Simulation summary

Compound  Symmetry  System  Method  Remark  E_form [eV/atom]
GaAl3N4  R-3m  -  SevenNet-0 (machine-learned potential)  -  -0.99
PdHfSi  Pnma  -  PBE  doubtful: it includes the strain energy of another functional's geometry  -0.94
Pt2Se3Te  P3m1  -  LDA  doubtful: it includes the strain energy of another functional's geometry  -0.40
Sn2SSe3  Pm  freestanding sheet, 1L  r²SCAN+rVV10  doubtful: it includes the strain energy of another functional's geometry  -0.41
Sc2TaNbO8  Immm  -  MACE-MPA-0+D3(BJ) (machine-learned potential)  -  -3.27
boron thiophosphate  I-4  -  revTPSS  doubtful: it includes the strain energy of another functional's geometry  -0.27
Bi5SbTe5Se  P3m1  -  PBE+D4  -  -0.20
scheelite-type silver pertechnetate  I41/a  -  PBE  -  -1.12